| Crystal | Symmetry | System | Theory | Result |
|---|---|---|---|---|
| rhombohedral Ti9C8 | R-3 | (2-1-16) surface | DFT-r2SCAN | WF 4.1 eV |
| rhombohedral InSnI3 | R-3 | - | HSE06+D3 | enthalpy of formation -0.4 eV atom⁻¹ |